Calculated properties

[r²SCAN+rVV10] α-cristobalite SiO₂(101) terminated by 4.9 non-geminal single silanol groups per nm², reaction O-Sc(C5H5)2* + O3 → O-Sc(C5H5)(C5H5O3)* (oxidant's insertion; following O-H* + ScCp3 → O-Sc(C5H5)2* + CpH; the grafted Sc is bonded to one O and one OH of the surface), A = 1.63 nm² per surface cell (remark: not checked against measurements): adsorption energy before reaction (negative if bound) = -0.66 eV, reaction energy (from the separated reactants to the product) = -1.24 eV, reaction energy (from the separated reactants to the product, at the best site found) = -1.34 eV